When Ni2AgS4 (P2/m, No. 10) (at 9 gigapascals) is calculated with r²SCAN, the density of states within about 0.4 eV of the Fermi level is 0.361 states/eV per atom.